Simulation summary

compound & case & theory & remark & energy of the singlet relative to the triplet [kJ/mol] \\
\hline
gaseous Mo(CH3O)2Cl2 & - & ωB97M-V//ωB97X-D3(BJ) & the singlet is spin-contaminated, so the true gap may be twice this & 35.6 \\
gaseous Mo(NH2)3Cl & - & r²SCAN-D4//ωB97X-D3(BJ) & - & 30.3 \\
gaseous Ru(CH3C(O)CHC(CH2)O)(acac)2 & acac: acetylacetonate & PW6B95-D3(BJ)//ωB97X-D3(BJ) & the singlet is spin-contaminated, so the true gap may be twice this & 4.7 \\
gaseous Ni(SiCl3)(tmeda)Cl & tmeda: tetramethylethylenediamine & PW6B95-D3(BJ)//ωB97X-D3(BJ) & a ground state's spin is unsure & 10.6 \\